Within r²SCAN, Sc3NiIr (space group Pmmn) is found to have an EFG tensor eigenvalue Vzz for Ir of -9.16 ×10²¹ V/m² and an asymmetry parameter of the electric field gradient at Ir of 0.22.

Within r²SCAN, HfNiPt (space group P4/nmm) is found to have an EFG tensor eigenvalue Vzz for Pt of -7.81 ×10²¹ V/m² and an asymmetry parameter of the electric field gradient at Pt of 0.00.

Within r²SCAN, Hf3Fe2Ir (space group P4/mmm) is found to have an EFG tensor eigenvalue Vzz for Ir of -12.4 ×10²¹ V/m², an asymmetry parameter of the electric field gradient at Ir of 0.00, an Ir quadrupolar coupling constant CQ (absolute value) of 246 MHz and a highest nuclear quadrupole resonance frequency of iridium of 123 MHz.

Within r²SCAN, Ni2Rh4IrPt (space group P4/mmm) is found to have an EFG tensor eigenvalue Vzz for Pt of -2.59 ×10²¹ V/m² and an asymmetry parameter of the electric field gradient at Pt of 0.00.

Tl6MoBr12 (space group P-1) was studied in r2SCAN+rVV10, where its EFG tensor eigenvalue Vzz for Mo equals 8.34 ×10²¹ V/m², its asymmetry parameter of the electric field gradient at Mo equals 0.74, its Mo quadrupolar coupling constant CQ (absolute value) equals 4.44 MHz and its highest nuclear quadrupole resonance frequency of molybdenum equals 1.23 MHz.

TlHgMnCl5 (space group C2/c) was studied in r2SCAN+U+rVV10, where its EFG tensor eigenvalue Vzz for Hg equals -21.5 ×10²¹ V/m², its asymmetry parameter of the electric field gradient at Hg equals 0.17, its Hg quadrupolar coupling constant CQ (absolute value) equals 201 MHz and its highest nuclear quadrupole resonance frequency of mercury equals 101 MHz.

Within r²SCAN, Ag6AuBi (space group P-6m2) is found to have an EFG tensor eigenvalue Vzz for Au of -5.15 ×10²¹ V/m², an asymmetry parameter of the electric field gradient at Au of 0.00, an Au quadrupolar coupling constant CQ (absolute value) of 68.1 MHz and a highest nuclear quadrupole resonance frequency of gold of 34.1 MHz.

Within r²SCAN, Mg6Ir2Zn (space group P4_2/mnm) is found to have an EFG tensor eigenvalue Vzz for Ir of -5.39 ×10²¹ V/m², an asymmetry parameter of the electric field gradient at Ir of 0.66, an Ir quadrupolar coupling constant CQ (absolute value) of 106 MHz and a highest nuclear quadrupole resonance frequency of iridium of 57.0 MHz.

Zr3Co8Ir (space group R3m) was studied in r²SCAN, where its EFG tensor eigenvalue Vzz for Ir equals -1.73 ×10²¹ V/m², its asymmetry parameter of the electric field gradient at Ir equals 0.00, its Ir quadrupolar coupling constant CQ (absolute value) equals 34.1 MHz and its highest nuclear quadrupole resonance frequency of iridium equals 17.1 MHz.

Within r²SCAN, PbHgF6 (space group R-3) is found to have an EFG tensor eigenvalue Vzz for Hg of -6.08 ×10²¹ V/m², an asymmetry parameter of the electric field gradient at Hg of 0.00, a Hg quadrupolar coupling constant CQ (absolute value) of 56.9 MHz and a highest nuclear quadrupole resonance frequency of mercury of 28.4 MHz.

Pd6AuSb2 (space group C2/m) was studied in r²SCAN, where its EFG tensor eigenvalue Vzz for Au equals 9.92 ×10²¹ V/m², its asymmetry parameter of the electric field gradient at Au equals 0.88, its Au quadrupolar coupling constant CQ (absolute value) equals 131 MHz and its highest nuclear quadrupole resonance frequency of gold equals 73.6 MHz.

Within r2SCAN+rVV10, Ba5IrBi2 (space group Pnma) is found to have an EFG tensor eigenvalue Vzz for Ir of -29.0 ×10²¹ V/m², an asymmetry parameter of the electric field gradient at Ir of 0.02, an Ir quadrupolar coupling constant CQ (absolute value) of 572 MHz and a highest nuclear quadrupole resonance frequency of iridium of 286 MHz.

Within r²SCAN, Ba5Pt (space group Cm) is found to have an EFG tensor eigenvalue Vzz for Pt of -13.8 ×10²¹ V/m² and an asymmetry parameter of the electric field gradient at Pt of 0.18.

Ir2PtGe4 (space group C2/m) was studied in r²SCAN, where its EFG tensor eigenvalue Vzz for Ir equals 12.2 ×10²¹ V/m², its asymmetry parameter of the electric field gradient at Ir equals 0.97, its Ir quadrupolar coupling constant CQ (absolute value) equals 240 MHz, its highest nuclear quadrupole resonance frequency of iridium equals 138 MHz, its EFG tensor eigenvalue Vzz for Pt equals 13.3 ×10²¹ V/m² and its asymmetry parameter of the electric field gradient at Pt equals 0.31.

Sr3Zn2 (space group R-3c) was studied in r²SCAN, where its EFG tensor eigenvalue Vzz for Sr equals 4.80 ×10²¹ V/m², its asymmetry parameter of the electric field gradient at Sr equals 0.44, its Sr quadrupolar coupling constant CQ (absolute value) equals 35.4 MHz, its highest nuclear quadrupole resonance frequency of strontium equals 5.81 MHz, its EFG tensor eigenvalue Vzz for Zn equals -3.46 ×10²¹ V/m² and its asymmetry parameter of the electric field gradient at Zn equals 0.00.

Within r²SCAN, UIrSi3 (space group I4mm) is found to have an EFG tensor eigenvalue Vzz for Ir of -7.68 ×10²¹ V/m², an asymmetry parameter of the electric field gradient at Ir of 0.09, an Ir quadrupolar coupling constant CQ (absolute value) of 151 MHz and a highest nuclear quadrupole resonance frequency of iridium of 75.8 MHz.

CoRh2Ir (space group Cm) was studied in r²SCAN, where its EFG tensor eigenvalue Vzz for Ir equals 3.80 ×10²¹ V/m² and its asymmetry parameter of the electric field gradient at Ir equals 0.37.

Within r²SCAN, La5Ge2Si (space group I4/mcm) is found to have an EFG tensor eigenvalue Vzz for Si of -0.17 ×10²¹ V/m².

Within r²SCAN, WPt2 (space group Cmcm) is found to have an EFG tensor eigenvalue Vzz for Pt of -1.08 ×10²¹ V/m² and an asymmetry parameter of the electric field gradient at Pt of 0.18.

Within r²SCAN, SrAu2Ga5 (space group Immm) is found to have an EFG tensor eigenvalue Vzz for Au of 8.48 ×10²¹ V/m² and an asymmetry parameter of the electric field gradient at Au of 0.30.

Within r²SCAN, ZrTiPt (space group Imma) is found to have an EFG tensor eigenvalue Vzz for Pt of 2.60 ×10²¹ V/m² and an asymmetry parameter of the electric field gradient at Pt of 0.99.

HfZrPt (space group Pnma) was studied in r²SCAN, where its EFG tensor eigenvalue Vzz for Pt equals 12.2 ×10²¹ V/m² and its asymmetry parameter of the electric field gradient at Pt equals 0.43.

RhIrPd (space group P-3m1) was studied in r²SCAN, where its EFG tensor eigenvalue Vzz for Rh equals -0.05 ×10²¹ V/m², its EFG tensor eigenvalue Vzz for Ir equals 1.45 ×10²¹ V/m², its asymmetry parameter of the electric field gradient at Ir equals 0.00, its Ir quadrupolar coupling constant CQ (absolute value) equals 28.7 MHz and its highest nuclear quadrupole resonance frequency of iridium equals 14.3 MHz.

Within r²SCAN, Ba8Pd2Ag (space group C2/m) is found to have an EFG tensor eigenvalue Vzz for Pd of -5.27 ×10²¹ V/m², an asymmetry parameter of the electric field gradient at Pd of 0.28, a Pd quadrupolar coupling constant CQ (absolute value) of 84.1 MHz, a highest nuclear quadrupole resonance frequency of palladium of 24.8 MHz, an EFG tensor eigenvalue Vzz for Ag of 4.16 ×10²¹ V/m² and an asymmetry parameter of the electric field gradient at Ag of 0.74.

Within r2SCAN+rVV10, LaYSb (space group P4/nmm) is found to have an EFG tensor eigenvalue Vzz for Sb of 2.23 ×10²¹ V/m², a Sb quadrupolar coupling constant CQ (absolute value) of 29.3 MHz and a highest nuclear quadrupole resonance frequency of antimony of 8.79 MHz.

AgCuIrF6 (space group P4_2nm) was studied in r²SCAN, where its EFG tensor eigenvalue Vzz for Ir equals -12.4 ×10²¹ V/m², its asymmetry parameter of the electric field gradient at Ir equals 0.70, its Ir quadrupolar coupling constant CQ (absolute value) equals 245 MHz and its highest nuclear quadrupole resonance frequency of iridium equals 132 MHz.

C14H8ClCrHgNO3 (space group P2_1) was studied in r2SCAN+rVV10, where its EFG tensor eigenvalue Vzz for Hg equals -71.2 ×10²¹ V/m², its asymmetry parameter of the electric field gradient at Hg equals 0.48, its Hg quadrupolar coupling constant CQ (absolute value) equals 667 MHz and its highest nuclear quadrupole resonance frequency of mercury equals 346 MHz.

Pt4Cu2In2B (space group I4/mmm) was studied in r²SCAN, where its EFG tensor eigenvalue Vzz for Pt equals -9.72 ×10²¹ V/m² and its asymmetry parameter of the electric field gradient at Pt equals 0.65.

Within r2SCAN+rVV10, KMgAuSe2 (space group Cmme) is found to have an EFG tensor eigenvalue Vzz for Au of -48.0 ×10²¹ V/m², an asymmetry parameter of the electric field gradient at Au of 0.51, an Au quadrupolar coupling constant CQ (absolute value) of 635 MHz and a highest nuclear quadrupole resonance frequency of gold of 331 MHz.

Within r²SCAN, CaPt2Au4 (space group I4/mmm) is found to have an EFG tensor eigenvalue Vzz for Au of 24.8 ×10²¹ V/m², an asymmetry parameter of the electric field gradient at Au of 0.73, an Au quadrupolar coupling constant CQ (absolute value) of 328 MHz and a highest nuclear quadrupole resonance frequency of gold of 178 MHz.

BaSrAuGe2Si (space group Fmmm) was studied in r²SCAN, where its EFG tensor eigenvalue Vzz for Au equals 36.1 ×10²¹ V/m², its asymmetry parameter of the electric field gradient at Au equals 0.22, its Au quadrupolar coupling constant CQ (absolute value) equals 478 MHz and its highest nuclear quadrupole resonance frequency of gold equals 241 MHz.

Within r²SCAN, Ti3Mo2Pt (space group Cmmm) is found to have an EFG tensor eigenvalue Vzz for Pt of -13.3 ×10²¹ V/m² and an asymmetry parameter of the electric field gradient at Pt of 0.08.